Calculations on an O atom (bonded to 2 In, 1 Ga and 1 Zn; to 1 In, 1 Ga and 1 Zn without the defect; 2.50 Å from the defect) at interstitial H (charge -1; as H on metal; nearest metals Ga at 1.8 Å, In at 1.9 Å, Zn at 3.0 Å, In at 3.4 Å and In at 3.4 Å) in In-Ga-Zn oxide (amorphous, 3:1:1 metal atomic ratio) with LAK on r²SCAN geometries (remark: such values missed their lab check; a learned potential made the glass; usually not the lowest form at this charge; the sign means little, as η is near 1) yield a quadrupole coupling C_Q of ¹⁷O of 2.52 MHz. With DFT (r2SCAN), we obtain for an O atom (bonded to 2 In and 1 Zn; 2.90 Å from the defect) at an O vacancy holding one H (charge -1; as H on metal; the missing O was bonded to 4 In; nearest metals In at 1.7 Å, In at 1.8 Å, In at 2.2 Å, In at 2.4 Å and Zn at 3.2 Å) in amorphous In-Ga-Zn oxide (In:Ga:Zn = 5:1:3) (remark: such values missed their lab check; a learned potential made the glass; it may ionize in a larger cell; metals trap two of the electrons, and in HSE06 such forms are almost never as stable as charge +1; the sign means little, as η is near 1) a quadrupole coupling C_Q of ¹⁷O of 4.48 MHz and a field-gradient asymmetry η of 0.93. Calculations on an O atom (bonded to 1 In, 1 Ga and 1 Zn; 3.98 Å from the defect) at an O vacancy (charge +2; the missing O was bonded to 3 In and 1 Zn; nearest metals In at 2.0 Å, Zn at 2.2 Å, In at 2.2 Å, In at 2.9 Å and Zn at 3.1 Å) in amorphous In-Ga-Zn oxide (In:Ga:Zn = 10:1:1) with DFT (r2SCAN) (remark: such values missed their lab check; a learned potential made the glass; includes a lasting rearrangement of the glass) yield a quadrupole coupling C_Q of ¹⁷O of 4.62 MHz and a field-gradient asymmetry η of 0.49. With DFT (r2SCAN), we obtain for an O atom (bonded to 2 In and 1 Ga at 1.84 to 2.10 Å) in In-Ga-Zn oxide (amorphous, 4:1:1 metal atomic ratio) (sample 5, generated by quenching, no defect introduced) (remark: such values missed their lab check; a learned potential made the glass) a quadrupole coupling C_Q of ¹⁷O of 6.09 MHz and a field-gradient asymmetry η of 0.43.